At the DFT (r2SCAN) level, an O atom (bonded to 3 In; 3.19 Å from the defect) at interstitial H (charge -1; as H on metal; nearest metals Zn at 1.7 Å, In at 2.0 Å, Ga at 3.0 Å, In at 3.3 Å and Zn at 3.4 Å) in amorphous indium gallium zinc oxide with an atomic ratio of In:Ga:Zn = 3:2:1 (remark: such values missed their lab check; a learned potential made the glass; usually not the lowest form at this charge; includes a lasting rearrangement of the glass) shows a C_Q(¹⁷O) of 5.76 MHz and an EFG asymmetry parameter η of 0.82.
According to HSE06 on r2SCAN geometries, an O atom (bonded to 2 Ga and 2 Zn at 1.85 to 2.36 Å) in amorphous Ga-Zn oxide (Ga:Zn = 1:1) (defect-free, quenched sample 4) (remark: such values missed their lab check; a learned potential made the glass) has a C_Q(¹⁷O) of 3.82 MHz.